DFT results

tetragonal AISe, Pt substitutional on In, site fraction 1/8 by MACE-MPA-0 (machine-learned potential) -> substitutional energy 1.9 eV